Calculated properties

Q: What does r2SCAN meta-GGA give for A-type La₂O₃?
A: The electronic dielectric constant is 4.45, the lattice contribution to the permittivity ε_latt is 21.7, the index of refraction (n) is 2.11, the linear birefringence is 0.028, the electronic zero-frequency reflectivity R(0) is 0.127 and the α_e is 10.5 Å³ per formula unit.
Measurements on it find an electronic permittivity of 4 (from refractive index squared) and a refractive index of 2.03 (at 589 nm, only one index listed).

Task: estimate the r²SCAN and HSE06 result for cubic Cr2 Mg1 Se4 (Fd3̄m, No. 227).
Answer: electronic dielectric constant 7.82, lattice contribution to the permittivity ε_latt 2.56, index of refraction (n) 2.80, linear birefringence 0.000, electronic zero-frequency reflectivity R(0) 0.224 and α_e 25.5 Å³ per formula unit